Compound & Space group & Method & Result \\
\hline
Bi3V3N8 & Pm & PBE & length of lattice vector a 8.031 Å; cell length b 3.326 Å; cell length c 9.223 Å \\
Si$_7$C & P$\bar{4}$m2, tetragonal & PBEsol & length of lattice vector a 3.642 Å; cell length c 10.41 Å \\